First-principles data

Al2GaP2As [Imm2] by PBEsol => V/N 21.1 Å3/atom